First-principles data

vacancy-ordered double perovskite Cs₂TeCl₆(1 1 1) slab, d_slab = 18.1 Å by r2SCAN -> mean distance to the nearest neighbour 2.806 Å, distance between the film's outermost nuclei 15.16 Å, shortest distance between two atoms 2.545 Å